* an As dangling bond (backed by two Ga) near the interface of Al2O3 on As-terminated GaAs(001), 0.7 Å into the GaAs from interface 1, the upper As-terminated (001) face of GaAs against Al2O3, total charge +1, reaction: As-H + H in a bond of the channel → bare As + H2: r2SCAN + transition-state theory with a kT/h prefactor (remark: one path at one site in one model; the bonds that change differ from those named; an end point may not be fully relaxed; a higher saddle may be missing; more than one step, with one saddle converged; the path dips below its start; the reactants have a lower arrangement; not checked against measurements) log10 of the ZPE-corrected forward rate constant in s⁻¹ at 125 °C 4.2, log10 of the ZPE-corrected forward rate constant in s⁻¹ at 400 °C 8.0